DFT results

formula  space group  case  method  net spin within the atom's Voronoi cell [electrons]  p-orbital spin population in the atom's PAW sphere [electrons]
diamond cubic Si  Fd-3m  Ga on Si's site next to Ga on Si's site, charge -1, spin 1/2, about D3d symmetry, nucleus: Si with 4 Si at 2.36 Å, 6.54 Å from the atom with the most spin, mean of 6 alike  HSE06  0.002  0.001